With ωB97M-V/SMD//B3LYP-D4 with no outer waters, we obtain for aqueous [TiF(OH)4]⁻ (trigonal bipyramidal, singlet) a Wiberg index W_Ti–F of 0.59, a lowest Wiberg index between titanium and a hydroxo ligand of 0.79 and a largest Ti–O(hydroxo) Wiberg bond index of 0.82.